{"formula": "orthorhombic GaNiCo2Y4", "sg": "Pmm2", "xc": "DFT-PBEsol", "formation energy [eV atom⁻¹]": -0.34}
{"formula": "orthorhombic SnWS4", "sg": "Pmmn", "xc": "optB86b-vdW", "remark": "doubtful: it includes the strain energy of another functional's geometry", "formation energy [eV atom⁻¹]": -0.46}
{"formula": "monoclinic SnSe", "sg": "P21/m", "xc": "DFT-PBEsol", "remark": "doubtful: it includes the strain energy of another functional's geometry", "formation energy [eV atom⁻¹]": -0.43, "measured": "SnSe (Pnma): formation enthalpy = -88.7 kJ/mol (298.15 K)"}
{"formula": "tetragonal In8Se", "sg": "I4/mmm", "xc": "DFT (r2SCAN)", "formation energy [eV atom⁻¹]": -0.05}
{"formula": "monoclinic CuIrSrO5", "sg": "C2/c", "xc": "DFT-PBEsol", "remark": "doubtful", "formation energy [eV atom⁻¹]": -1.30}
{"formula": "monoclinic SnSr4BaS6", "sg": "C2/m", "xc": "hybrid DFT (HSE06)", "formation energy [eV atom⁻¹]": -1.96}
{"formula": "monoclinic Zn3Cd3S4Se2", "sg": "Cm", "xc": "BEEF-vdW", "formation energy [eV atom⁻¹]": -0.73}
{"formula": "Mg2NiSO3", "sg": "Amm2", "xc": "DFT-PBEsol", "formation energy [eV atom⁻¹]": -1.74}
{"formula": "Au3GaSn", "sg": "P21/m", "xc": "r2SCAN-L", "remark": "doubtful: it includes the strain energy of another functional's geometry", "formation energy [eV atom⁻¹]": -0.07}
{"formula": "orthorhombic Au2BaSiSe4", "sg": "I222", "xc": "hybrid DFT (HSE06)", "formation energy [eV atom⁻¹]": -0.86}
{"formula": "monoclinic Si3CO8", "sg": "C2", "xc": "hybrid DFT (HSE06)", "formation energy [eV atom⁻¹]": -2.39}
{"formula": "tetragonal SnAg2Au", "sg": "I-4m2", "xc": "hybrid DFT (HSE06)", "remark": "doubtful: it includes the strain energy of another functional's geometry", "formation energy [eV atom⁻¹]": -0.05}